crystal & symmetry & system & functional & mean distance from Nb to its 12 nearest neighbours [Å] \\
\hline
Al₂Co₂NbPt₂Ti & Pmmm, #47 & (2,2) superlattice & r2SCAN & 2.727 \\
NbPdSi₃Ti₂V & Pmm2, #25 & (1,1) superlattice & PBEsol & 2.756 \\